Within HSE06, gold diantimonide in Pa-3 (crystal structure from r2SCAN) is found to have an average carrier speed at the Fermi level of 8.93 ×10⁵ m/s.
Pt<sub>2</sub>Sn<sub>3</sub> intermetallic in P6<sub>3</sub>/mmc (crystal structure from r2SCAN) was studied in LAK, where its average carrier speed at the Fermi level equals 10.2 ×10⁵ m/s.
Within HSE06, CaNi<sub>4</sub>Sn<sub>2</sub> intermetallic in I4/mcm (crystal structure from r2SCAN) is found to have an average carrier speed at the Fermi level of 5.76 ×10⁵ m/s.
Within PBEsol, δ′-LiAl<sub>3</sub> (crystal structure from r2SCAN) is found to have an average carrier speed at the Fermi level of 12.4 ×10⁵ m/s.
calcium nickel nitride in P4<sub>2</sub>/mmc (crystal structure from r2SCAN) was studied in r2SCAN, where its average carrier speed at the Fermi level equals 4.68 ×10⁵ m/s.
Lu<sub>2</sub>Au<sub>2</sub>In intermetallic in P4/mbm (crystal structure from r2SCAN) was studied in r2SCAN+SOC, where its average carrier speed at the Fermi level equals 5.57 ×10⁵ m/s.
TaRh<sub>2</sub> intermetallic in Pnma (r²SCAN meta-GGA geometry, axes labelled c, a, b from longest to shortest) was studied in PBEsol, where its average carrier speed at the Fermi level equals 3.36 ×10⁵ m/s.
molybdenum nickel phosphide (MoNiP<sub>2</sub>) in P6<sub>3</sub>/mmc (crystal structure from r2SCAN) was studied in HSE06, where its average carrier speed at the Fermi level equals 5.56 ×10⁵ m/s.
Within PBEsol, chromium diphosphide in C2/m (r²SCAN geometry, b < c < a setting) is found to have an average carrier speed at the Fermi level of 3.41 ×10⁵ m/s.
Within r2SCAN+SOC, LiPd<sub>2</sub>Sn intermetallic in Fm-3m (crystal structure from r2SCAN) (remark: the lattice has imaginary phonons at 295 K in one or more functionals) is found to have an average carrier speed at the Fermi level of 9.72 ×10⁵ m/s.
Within r2SCAN, HfOsGe in P-62m (r2SCAN structure) is found to have an average carrier speed at the Fermi level of 5.64 ×10⁵ m/s.
Within HSE06, Cu3Au-type Pt<sub>3</sub>Sc (crystal structure from r2SCAN) is found to have an average carrier speed at the Fermi level of 5.91 ×10⁵ m/s.
PdBe12 in I4/mmm (r2SCAN structure) was studied in LAK, where its average carrier speed at the Fermi level equals 6.88 ×10⁵ m/s.
calcium rhodium arsenide (CaRh<sub>6</sub>As<sub>4</sub>) in P-6m2 (crystal structure from r2SCAN) was studied in HSE06, where its average carrier speed at the Fermi level equals 4.36 ×10⁵ m/s.
SrCu<sub>2</sub>Sn<sub>2</sub> intermetallic in C2/m (r²SCAN geometry, b < c < a setting) was studied in r2SCAN+SOC, where its average carrier speed at the Fermi level equals 7.67 ×10⁵ m/s.
Within PBEsol, platinum telluride (Pt<sub>2</sub>Te<sub>3</sub>) in R-3m (crystal structure from r2SCAN) (remark: without dispersion, so weakly bound layers or chains may lie too far apart) is found to have an average carrier speed at the Fermi level of 6.10 ×10⁵ m/s.